We ran optB88-vdW//r²SCAN+rVV10 on the reaction [C4H11O3Si]H* + HfCp(NMe2)3 → [C4H11O3Si]Hf(C5H5)(NMe2)2* + HNMe2 (HfCp(NMe2)3 = (cyclopentadienyl)tris(dimethylamido)hafnium) at a full inhibitor layer of butyltrihydroxysilane (bound by Si(nBu)(OH)3 → SiC4H11O3* + ½ H2; 5.1 per nm²) on bare Ru(0001) (1.57 nm² cell) (remark: not checked against measurements; from a constrained structure, not a true saddle) and found that its transition-state energy relative to the separated reactants is 3.31 eV and its ΔE‡ (from the adsorbed state) is 4.26 eV.
When the reaction O-H* + Ta(NtBu)(NMe2)3 → O-Ta(NHtBu)(NMe2)3* (Ta(NtBu)(NMe2)3 = (tert-butylimido)tris(dimethylamido)tantalum) at a full inhibitor layer of (dimethylamino)trimethylsilane (bound by SiMe3(NMe2) + H* → SiC3H9* + C2H7N; 2.8 per nm²), less one molecule per cell, on non-crystalline SiO<sub>2</sub> with 4.1 surface OH groups per square nanometer (lateral cell area 1.45 nm², under 10 Pa of gas) is calculated with transition-state theory on optB88-vdW//r²SCAN+rVV10 (remark: not checked against measurements; one patch of a glass that a learned potential made; the product can fall back, so it assumes a further step that takes 1 s; the slab has a lower form; with estimated vibrations), the log₁₀ of the net reaction rate per surface site (s⁻¹) at 150 °C, side reactions ignored is -0.5, the log₁₀ of the net reaction rate per surface site (s⁻¹) at 250 °C, side reactions ignored is -3.8 and the log₁₀ of the net reaction rate per surface site (s⁻¹) at 350 °C, side reactions ignored is -5.9.
When the initial uptake of bis(1-dimethylamino-2-propoxo)copper with no inhibitor on bare Cu(111) versus methylated amorphous SiO<sub>2</sub> (a model of SiOCH), with 2.8 Si-CH<sub>3</sub> and 1.4 OH per nm² (precursor partial pressure 10 Pa) is calculated with transition-state theory on rev-vdW-DF2//r²SCAN+rVV10 (no better than guessing on published processes) (remark: this method missed its lab check on sticking probabilities; first steps on ideal surfaces, not a film's selectivity; one patch of a glass that a learned potential made; the slab may have a lower form; this approach missed its lab check on selectivity; uptake on Cu(111) may be too high), the log10 of the uptake rate ratio of Cu(111) to SiOCH at 150 °C is 0.4, the log10 of the uptake rate ratio of Cu(111) to SiOCH at 250 °C is 0.4 and the log10 of the uptake rate ratio of Cu(111) to SiOCH at 350 °C is 0.9.
We ran ωB97M-V//r²SCAN+rVV10 on the reaction N-H* + Hf(NMe2)4 → N-Hf(NMe2)3* + HNMe2 (Hf(NMe2)4 = tetrakis(dimethylamido)hafnium) at a full inhibitor layer of 1,2-ethanedithiol (bound by ethanedithiol + NH2* → C2H5S2* + NH3; 3.4 per nm²) on a-Si<sub>3</sub>N<sub>4</sub> slab terminated by NH<sub>2</sub> (4.3 nm⁻²) and NH (4.3 nm⁻²) (slab cell with a surface area of 1.16 nm²) (remark: not checked against measurements; its edge-sharing tetrahedra may be unusually reactive; one patch of a glass that a learned potential made; the reference layer relaxed to a lower form; the slab has a lower form) and found that its reaction energy to the adsorbed products, relative to the separated reactants is 0.55 eV.
When the reaction C6H9* + H2 → BuCCH + H* at a full inhibitor layer of 1-hexyne (bound by BuCCH → C6H9* + ½ H2; 5.6 per nm²) on clean TiN(100) (lateral cell area 1.78 nm², under 10 Pa of gas) is calculated with transition-state theory on r²SCAN+rVV10 (remark: this method missed its lab check on layers' densities and losses; may be too slow, as its settled product isn't used), the log10 k<sub>des</sub> (k<sub>des</sub> in s⁻¹) for the gaseous product at 250 °C is 5.5 and the log10 of the reactive sticking coefficient at 250 °C is -12.1.
When the reaction C4H9S* → C4H8 + S* + H* at a full inhibitor layer of butanethiol (bound by BuSH + OH* → C4H9S* + H2O; 3.8 per nm²) on hydroxylated m-HfO<sub>2</sub>(-111) (2.3 terminal OH/nm², 2.3 bridging OH/nm²) (slab cell with a surface area of 1.31 nm²) is calculated with transition-state theory on rev-vdW-DF2//r²SCAN+rVV10 (remark: r2SCAN+rVV10 missed its lab check on layers' densities and losses; the loss may only thin the layer; with estimated vibrations), the log₁₀ of the net reaction rate per surface site (s⁻¹) at 150 °C, side reactions ignored is -16.5, the log₁₀ of the net reaction rate per surface site (s⁻¹) at 250 °C, side reactions ignored is -10.9, the log₁₀ of the net reaction rate per surface site (s⁻¹) at 350 °C, side reactions ignored is -7.0 and the log₁₀ of the net reaction rate per surface site (s⁻¹) at 450 °C, side reactions ignored is -4.2.
When tetrakis(dimethylamido)hafnium adsorbed on a full inhibitor layer of butanethiol (bound by BuSH → C4H9S* + H*; 2.5 per nm²) on bare TiC(100) (1.21 nm² cell) is calculated with r²SCAN+rVV10 (remark: not checked against measurements), the E<sub>ads</sub> of the molecule (negative = bound) is -0.91 eV.
We ran transition-state theory on optB88-vdW//r²SCAN+rVV10 on the reaction MoCl5 → MoCl4* + Cl* at a full inhibitor layer of aniline (bound by aniline → C6H6N* + ½ H2; 3.9 per nm²) on bare Cu(100) (1.01 nm² cell, gas at 10 Pa) (remark: not checked against measurements; from a constrained structure, not a true saddle; the inhibitors move aside, over an unknown barrier; the top may be a constrained point on the way into the layer; with estimated vibrations) and found that its log10 of the reverse rate constant in s⁻¹ at 400 °C is -0.6.
We ran transition-state theory on HSE06-D3(BJ)//r²SCAN+rVV10 on the reaction Ru(chd)(CO)3 → Ru(chd)(CO)2* + CO (Ru(chd)(CO)3 = tricarbonyl(1,3-cyclohexadiene)ruthenium) on amorphous WO<sub>3</sub> with 4.1 OH/nm² (model of the native oxide on W) (lateral cell area 1.46 nm², under 10 Pa of gas) (remark: r2SCAN+rVV10 missed its lab check on sticking probabilities; a lower path may exist; one patch of a glass that a learned potential made) and found that its Arrhenius activation energy E<sub>a</sub> with the adsorbed state as initial state, T = 250 °C is 1.84 eV, its log10 k<sub>fwd</sub> (k<sub>fwd</sub> in s⁻¹, adsorbed reactant) at 250 °C is -3.6, its log10 of the reverse rate constant in s⁻¹ at 250 °C is 6.6 and its log10 of the reactive sticking coefficient at 250 °C is -13.4.
When the reaction MoCl5 → MoCl4* + Cl* at a full inhibitor layer of (dimethylamino)trimethylsilane (bound by SiMe3(NMe2) → SiC5H14N* + ½ H2; 2.0 per nm²), less one molecule per cell, on clean Rh(111) (lateral cell area 0.99 nm², under 10 Pa of gas) is calculated with transition-state theory on rev-vdW-DF2//r²SCAN+rVV10 (remark: not checked against measurements; its electronic state is in doubt; r2SCAN+rVV10's magnetism here may be an artefact; with estimated vibrations), the log₁₀ of the net reaction rate per surface site (s⁻¹) at 250 °C, side reactions ignored is 4.1, the log₁₀ of the net reaction rate per surface site (s⁻¹) at 400 °C, side reactions ignored is 4.1 and the log₁₀ of the net reaction rate per surface site (s⁻¹) at 550 °C, side reactions ignored is 4.0.
We ran r²SCAN+rVV10 on tetrakis(ethylmethylamido)hafnium adsorbed on hydroxylated wurtzite ZnO(0001), with 5.6 bridging OH per nm² (1.08 nm² cell) (remark: not checked against measurements; includes a rearrangement of the surface; the polar slab has an unscreened field) and found that its E<sub>ads</sub> of the molecule (negative = bound) is -3.34 eV.
When the reaction MoO2Br2 → MoO2Br* + Br* at a full inhibitor layer of aniline (bound by aniline → C6H6N* + ½ H2; 2.7 per nm²), less one molecule per cell, on bare W(110) (1.48 nm² cell) is calculated with optB88-vdW//r²SCAN+rVV10 (remark: not checked against measurements), the transition-state energy relative to the separated reactants is -5.08 eV, the ΔE‡ (from the adsorbed state) is 0.24 eV, the ΔE‡ shift of the TS level by the inhibitor (inhibited − uninhibited, best site on each) is -0.11 eV and the reaction energy to the adsorbed products, relative to the separated reactants is -5.14 eV.
When the reaction [C4H9S]* + Ru(EtCp)2 → EtCp* + [C4H9S]Ru(EtCp) (Ru(EtCp)2 = bis(ethylcyclopentadienyl)ruthenium) at a full inhibitor layer of butanethiol (bound by BuSH → C4H9S* + ½ H2; 5.0 per nm²) on Mo(110), with half a layer of O in threefold hollows (2×1) (1.82 nm² cell, gas at 10 Pa) is calculated with transition-state theory on optB88-vdW//r²SCAN+rVV10 (remark: not checked against measurements; no saddle was found; the products lie above the transition state; with estimated vibrations), the log10 of the reactive sticking coefficient at 250 °C is -30.9.
We ran transition-state theory on r²SCAN+rVV10 on the reaction Ge-H* + MoO2Cl2 → Ge-MoO2Cl* + HCl on Si0.5Ge0.5(100)-(2×1), with one H on each dimer atom (1.22 nm² cell, gas at 10 Pa) (remark: this method missed its lab check on sticking probabilities; one random arrangement of the alloy; with estimated vibrations) and found that its log10 of the pre-exponential factor for the reaction from the adsorbed state in s⁻¹ at 250 °C is 12.8 and its log10 k<sub>fwd</sub> (k<sub>fwd</sub> in s⁻¹, adsorbed reactant) at 250 °C is 2.4.
When the reaction MoH2(PhEt)* + H2 → MoH2(H2)* + PhEt on Si(100)-(2×1), with one H on each dimer atom, carrying the product of Mo(PhEt)2 → Mo(PhEt)* + PhEt (with further changes of bonds) (1.18 nm² cell) is calculated with HSE06-D3(BJ)//r²SCAN+rVV10 (remark: not checked against measurements; a structure isn't fully relaxed; the precursor's own reaction is doubtful), the reaction energy including product desorption, relative to the separated reactants is 2.88 eV.
We ran transition-state theory on optB88-vdW//r²SCAN+rVV10 on the reaction [C6H5N]H* + MoO2(acac)2 → [C6H5N]MoO2(acac)* + Hacac (MoO2(acac)2 = bis(acetylacetonato)dioxomolybdenum) at a full inhibitor layer of aniline (bound by aniline + OH* → C6H6N* + H2O; 4.5 per nm²) on non-crystalline Al<sub>2</sub>O<sub>3</sub> with 7.2 surface OH groups per square nanometer (lateral cell area 1.11 nm², under 10 Pa of gas) (remark: not checked against measurements; crowded by its periodic images; from a constrained structure, not a true saddle; one patch of a glass that a learned potential made; the final products' energy is unknown; the slab has a lower form; with estimated vibrations) and found that its log₁₀ of the net reaction rate per surface site (s⁻¹) at 150 °C, side reactions ignored is -48.9, its log₁₀ of the net reaction rate per surface site (s⁻¹) at 250 °C, side reactions ignored is -40.4 and its log₁₀ of the net reaction rate per surface site (s⁻¹) at 350 °C, side reactions ignored is -34.7.
We ran r²SCAN+rVV10 on the reaction HfCp(NMe2)3 → Hf(C5H5)(NMe2)2* + NMe2* (HfCp(NMe2)3 = (cyclopentadienyl)tris(dimethylamido)hafnium) on clean NiAl(110) (slab cell with a surface area of 0.92 nm²) (remark: not checked against measurements) and found that its reaction energy to the adsorbed products, relative to the separated reactants is -1.18 eV.
We ran optB88-vdW//r²SCAN+rVV10 on the reaction C4H9S* + H2 → BuSH + H* at a full inhibitor layer of butanethiol (bound by BuSH + OH* → C4H9S* + H2O; 3.8 per nm²) on model Ru native oxide: disordered RuO<sub>2</sub> overlayer on Ru(0001), 3.8 OH per nm² (slab cell with a surface area of 1.57 nm²) (remark: r2SCAN+rVV10 missed its lab check on layers' densities and losses; a structure isn't fully relaxed; its electronic state is in doubt; one patch of a glass that a learned potential made; other bonds change too) and found that its reaction energy to the adsorbed products, relative to the separated reactants is -0.07 eV and its byproduct desorption energy, E<sub>des</sub> is 1.91 eV.
We ran HSE06-D3(BJ)//r²SCAN+rVV10 on the reaction Hf(NMe2)4 → Hf(NMe2)3* + NMe2* (Hf(NMe2)4 = tetrakis(dimethylamido)hafnium) on hydroxylated hexagonal La2O3(0001), with 10.0 OH per nm² (1.20 nm² cell) (remark: r2SCAN+rVV10 missed its lab check on barriers; a lower path may exist; includes a rearrangement of the surface; the slab has a lower form; the surface has many forms, and lower ones may exist) and found that its ΔE‡ (from the adsorbed state) is 1.22 eV.
When the reaction Ru(EtCp)(NC4H4) → C11H12NRu* + H* (by C-H scission; Ru(EtCp)(NC4H4) = (ethylcyclopentadienyl)(pyrrolyl)ruthenium) on clean Co(0001) (lateral cell area 0.84 nm², under 10 Pa of gas) is calculated with transition-state theory on optB88-vdW//r²SCAN+rVV10 (remark: r2SCAN+rVV10 missed its lab check on sticking probabilities; a higher saddle may lie on the way; assumes that the H is carried off; crowded by its periodic images; the adsorbed molecule has a nearly broken bond), the log₁₀ of the net reaction rate per surface site (s⁻¹) at 150 °C, side reactions ignored is -1.2, the log₁₀ of the net reaction rate per surface site (s⁻¹) at 250 °C, side reactions ignored is 1.5 and the log₁₀ of the net reaction rate per surface site (s⁻¹) at 350 °C, side reactions ignored is 3.3.
We ran transition-state theory on r²SCAN+rVV10 on the reaction O-[C4H12NSi]* + MoO2Cl2 → O-MoO2Cl* + [C4H12NSi]Cl at a full inhibitor layer of bis(dimethylamino)dimethylsilane (bound by SiMe2(NMe2)2 + H* → SiC4H12N* + C2H7N; 2.0 per nm²), less one molecule per cell, on native oxide of molybdenum, modeled as amorphous MoO<sub>3</sub> with 4.1 OH per nm² (lateral cell area 1.46 nm², under 10 Pa of gas) (remark: not checked against measurements; one patch of a glass that a learned potential made; with estimated vibrations) and found that its log10 of the pre-exponential factor for the reaction from the adsorbed state in s⁻¹ at 400 °C is 12.0 and its log10 k<sub>fwd</sub> (k<sub>fwd</sub> in s⁻¹, adsorbed reactant) at 400 °C is 2.0.